{"compound": "monoclinic hafnia", "system": "F(O), O site surrounded by 3 Hf atoms averaging 2.08 Å away, m_tot(q = 0) = 1 μB, m_tot(q = -1) = 0 μB", "method": "HISS", "remark": "a lower electronic state was found; such values missed their lab check", "optical ionization energy (vertical) for electron detrapping from charge -1 [eV]": 1.04}